Calculated properties

trigonal InScN₂ (P3m1) was studied in HSE06 hybrid DFT, where its ΔHf equals -0.88 eV atom⁻¹.
Zr2Si (I4/mcm) was studied in TPSS, where its N(E) within ~0.2 eV of EF equals 0.525 states/eV per atom.
trigonal ZrHfN₂ (P3m1) (constrained to the ZrTiN₂ lattice) was studied in DFT (PBEsol), where its N(E) within ~0.4 eV of EF equals 0.264 states/eV per atom.
D019 MoCo₃ was studied in TM, where its theoretical E_gap equals 0.00 eV.